{"formula": "NbP4O12", "sg": "C2/c", "xc": "r2SCAN meta-GGA", "square root of the a-axis mean-square displacement of Nb at 298 K [Å]": 0.066, "rms displacement of Nb along the b axis at 298 K [Å]": 0.073, "Nb c-axis RMS displacement at 298 K [Å]": 0.082, "square root of the a-axis mean-square displacement of P at 298 K [Å]": 0.082, "rms displacement of P along the b axis at 298 K [Å]": 0.078, "P c-axis RMS displacement at 298 K [Å]": 0.094}
{"formula": "Ba2HfTe2S2", "sg": "I4/mmm", "xc": "r²SCAN+rVV10", "S c-axis RMS displacement at 298 K [Å]": 0.115, "rms thermal displacement of S atoms normal to the c axis at 298 K [Å]": 0.100}
{"formula": "Sr3CoN3", "sg": "P6_3/m", "xc": "r2SCAN meta-GGA", "Sr c-axis RMS displacement at 298 K [Å]": 0.083, "rms thermal displacement of Sr atoms normal to the c axis at 298 K [Å]": 0.091, "Co c-axis RMS displacement at 298 K [Å]": 0.080, "rms thermal displacement of Co atoms normal to the c axis at 298 K [Å]": 0.080, "N c-axis RMS displacement at 298 K [Å]": 0.094, "rms thermal displacement of N atoms normal to the c axis at 298 K [Å]": 0.092}
{"formula": "GaRuSbO6", "sg": "P42nm", "xc": "r2SCAN meta-GGA", "O c-axis RMS displacement at 298 K [Å]": 0.059, "rms thermal displacement of O atoms normal to the c axis at 298 K [Å]": 0.072}
{"formula": "Cu2CdO4", "sg": "I41/a", "xc": "r2SCAN meta-GGA", "Cu c-axis RMS displacement at 298 K [Å]": 0.058, "rms thermal displacement of Cu atoms normal to the c axis at 298 K [Å]": 0.069, "Cd c-axis RMS displacement at 298 K [Å]": 0.077, "rms thermal displacement of Cd atoms normal to the c axis at 298 K [Å]": 0.079, "O c-axis RMS displacement at 298 K [Å]": 0.070, "rms thermal displacement of O atoms normal to the c axis at 298 K [Å]": 0.086}
{"formula": "Na2Gd2MgSi4O12F2", "sg": "P21/c", "xc": "r2SCAN meta-GGA", "square root of the a-axis mean-square displacement of O at 298 K [Å]": 0.086, "rms displacement of O along the b axis at 298 K [Å]": 0.090, "O c-axis RMS displacement at 298 K [Å]": 0.090, "square root of the a-axis mean-square displacement of F at 298 K [Å]": 0.082, "rms displacement of F along the b axis at 298 K [Å]": 0.093, "F c-axis RMS displacement at 298 K [Å]": 0.088}
{"formula": "Sr2H3I", "sg": "P-3m1", "xc": "r2SCAN meta-GGA", "Sr c-axis RMS displacement at 298 K [Å]": 0.104, "rms thermal displacement of Sr atoms normal to the c axis at 298 K [Å]": 0.110, "H c-axis RMS displacement at 298 K [Å]": 0.189, "rms thermal displacement of H atoms normal to the c axis at 298 K [Å]": 0.177, "I c-axis RMS displacement at 298 K [Å]": 0.110, "rms thermal displacement of I atoms normal to the c axis at 298 K [Å]": 0.120}
{"formula": "Bi3CoO7", "sg": "Ama2", "xc": "r²SCAN+U", "square root of the a-axis mean-square displacement of O at 298 K [Å]": 0.086, "rms displacement of O along the b axis at 298 K [Å]": 0.089, "O c-axis RMS displacement at 298 K [Å]": 0.092}
{"formula": "Cs2NaBi", "sg": "P6_3/mmc", "xc": "r²SCAN+rVV10", "Cs c-axis RMS displacement at 298 K [Å]": 0.171, "rms thermal displacement of Cs atoms normal to the c axis at 298 K [Å]": 0.185, "Na c-axis RMS displacement at 298 K [Å]": 0.213, "rms thermal displacement of Na atoms normal to the c axis at 298 K [Å]": 0.179, "Bi c-axis RMS displacement at 298 K [Å]": 0.166, "rms thermal displacement of Bi atoms normal to the c axis at 298 K [Å]": 0.142}
{"formula": "Lu(OH)2Cl", "sg": "P2_1/m", "xc": "r²SCAN+rVV10", "square root of the a-axis mean-square displacement of Lu at 298 K [Å]": 0.072, "rms displacement of Lu along the b axis at 298 K [Å]": 0.064, "Lu c-axis RMS displacement at 298 K [Å]": 0.088, "square root of the a-axis mean-square displacement of O at 298 K [Å]": 0.081, "rms displacement of O along the b axis at 298 K [Å]": 0.086, "O c-axis RMS displacement at 298 K [Å]": 0.088}
{"formula": "FeRuP4", "sg": "P2/m", "xc": "r2SCAN meta-GGA", "square root of the a-axis mean-square displacement of P at 298 K [Å]": 0.053, "rms displacement of P along the b axis at 298 K [Å]": 0.062, "P c-axis RMS displacement at 298 K [Å]": 0.055}
{"formula": "ThRh2", "sg": "P6_3/mmc", "xc": "r2SCAN meta-GGA", "Th c-axis RMS displacement at 298 K [Å]": 0.082, "rms thermal displacement of Th atoms normal to the c axis at 298 K [Å]": 0.094, "Rh c-axis RMS displacement at 298 K [Å]": 0.088, "rms thermal displacement of Rh atoms normal to the c axis at 298 K [Å]": 0.110}
{"formula": "RhSbS", "sg": "Pca2_1", "xc": "r2SCAN meta-GGA", "square root of the a-axis mean-square displacement of Rh at 298 K [Å]": 0.058, "rms displacement of Rh along the b axis at 298 K [Å]": 0.057, "Rh c-axis RMS displacement at 298 K [Å]": 0.059, "square root of the a-axis mean-square displacement of Sb at 298 K [Å]": 0.061, "rms displacement of Sb along the b axis at 298 K [Å]": 0.062, "Sb c-axis RMS displacement at 298 K [Å]": 0.061}
{"formula": "KCoPO4·H2O", "sg": "Pc", "xc": "r²SCAN+U", "square root of the a-axis mean-square displacement of O at 298 K [Å]": 0.103, "rms displacement of O along the b axis at 298 K [Å]": 0.114, "O c-axis RMS displacement at 298 K [Å]": 0.107}
{"formula": "Sr2CuWO6", "sg": "I4/m", "xc": "r2SCAN meta-GGA", "O c-axis RMS displacement at 298 K [Å]": 0.112, "rms thermal displacement of O atoms normal to the c axis at 298 K [Å]": 0.092}
{"formula": "aluminum arsenate (AlAsO4)", "sg": "P3_121", "xc": "r2SCAN meta-GGA", "Al c-axis RMS displacement at 298 K [Å]": 0.101, "rms thermal displacement of Al atoms normal to the c axis at 298 K [Å]": 0.095, "As c-axis RMS displacement at 298 K [Å]": 0.097, "rms thermal displacement of As atoms normal to the c axis at 298 K [Å]": 0.092, "O c-axis RMS displacement at 298 K [Å]": 0.125, "rms thermal displacement of O atoms normal to the c axis at 298 K [Å]": 0.123}
{"formula": "TiSnNbO6", "sg": "P-31c", "xc": "r²SCAN+U", "O c-axis RMS displacement at 298 K [Å]": 0.076, "rms thermal displacement of O atoms normal to the c axis at 298 K [Å]": 0.073}
{"formula": "Cu2ScCrO4", "sg": "P-3m1", "xc": "r²SCAN+U", "O c-axis RMS displacement at 298 K [Å]": 0.066, "rms thermal displacement of O atoms normal to the c axis at 298 K [Å]": 0.076}
{"formula": "NiMnCr2O6", "sg": "R3", "xc": "r²SCAN+U", "O c-axis RMS displacement at 298 K [Å]": 0.065, "rms thermal displacement of O atoms normal to the c axis at 298 K [Å]": 0.062}
{"formula": "hexagonal vanadium diboride", "xc": "r2SCAN meta-GGA", "V c-axis RMS displacement at 298 K [Å]": 0.048, "rms thermal displacement of V atoms normal to the c axis at 298 K [Å]": 0.049, "B c-axis RMS displacement at 298 K [Å]": 0.063, "rms thermal displacement of B atoms normal to the c axis at 298 K [Å]": 0.053}
{"formula": "Ca2RhNbO6", "sg": "P2_1/c", "xc": "r2SCAN meta-GGA", "square root of the a-axis mean-square displacement of Nb at 298 K [Å]": 0.056, "rms displacement of Nb along the b axis at 298 K [Å]": 0.055, "Nb c-axis RMS displacement at 298 K [Å]": 0.056, "square root of the a-axis mean-square displacement of O at 298 K [Å]": 0.077, "rms displacement of O along the b axis at 298 K [Å]": 0.078, "O c-axis RMS displacement at 298 K [Å]": 0.079}
{"formula": "NiPtGeO6", "sg": "P-31c", "xc": "r²SCAN+U", "Ni c-axis RMS displacement at 298 K [Å]": 0.068, "rms thermal displacement of Ni atoms normal to the c axis at 298 K [Å]": 0.065, "Pt c-axis RMS displacement at 298 K [Å]": 0.058, "rms thermal displacement of Pt atoms normal to the c axis at 298 K [Å]": 0.048, "Ge c-axis RMS displacement at 298 K [Å]": 0.068, "rms thermal displacement of Ge atoms normal to the c axis at 298 K [Å]": 0.058}
{"formula": "NiGaO3", "sg": "P-1", "xc": "r²SCAN+U", "square root of the a-axis mean-square displacement of Ni at 298 K [Å]": 0.053, "rms displacement of Ni along the b axis at 298 K [Å]": 0.053, "Ni c-axis RMS displacement at 298 K [Å]": 0.053, "square root of the a-axis mean-square displacement of Ga at 298 K [Å]": 0.060, "rms displacement of Ga along the b axis at 298 K [Å]": 0.059, "Ga c-axis RMS displacement at 298 K [Å]": 0.063}
{"formula": "YBiTe3", "sg": "P2_1/m", "xc": "r²SCAN+rVV10", "square root of the a-axis mean-square displacement of Te at 298 K [Å]": 0.116, "rms displacement of Te along the b axis at 298 K [Å]": 0.111, "Te c-axis RMS displacement at 298 K [Å]": 0.125}